First-principles data

crystal, symmetry, theory, result
tetragonal intermetallic UTc2Cu, "P4/mmm, tetragonal", DFT-r2SCAN, "electrons per atom (filled shells, Cu 3d) 9.6; band centre from the Fermi level (filled shells, Cu 3d) -3.40 eV"
orthorhombic intermetallic K2CdSn, "Cmcm, orthorhombic", DFT-r2SCAN, "electrons per atom (filled shells, Sn 5p) 3.9; band centre from the valence band top (filled shells, Sn 5p) -1.15 eV"
Mn2FeF6, P42/mnm, r²SCAN+U, "electrons per atom (filled shells, Mn 3d) 5.1; band centre from the valence band top (filled shells, Mn 3d) -2.60 eV; electrons per atom (filled shells, Fe 3d) 6.1; band centre from the valence band top (filled shells, Fe 3d) -3.30 eV; electrons per atom (filled shells, F 2p) 5.8; band centre from the valence band top (filled shells, F 2p) -5.41 eV"
BaCa5Zn4, P4/mmm, DFT-r2SCAN, "electrons per atom (filled shells, Ba 5p) 6.0; band centre from the Fermi level (filled shells, Ba 5p) -14.44 eV; electrons per atom (filled shells, Zn 3d) 10; band centre from the Fermi level (filled shells, Zn 3d) -7.13 eV"